HSEsol predicts that a neutral vacancy on the Ti sublattice (next to 8 Al and 4 Ti) in AgAl₄Ti₃ (space group #10) (32-atom cell) has a density of electronic states g(E) within roughly 0.4 eV on either side of the Fermi level of 0.506 states/eV per atom.
AM05 gives CrFe₂RuTa₂ (space group #12) a magnetic moment of 0.18 Bohr magnetons per atom.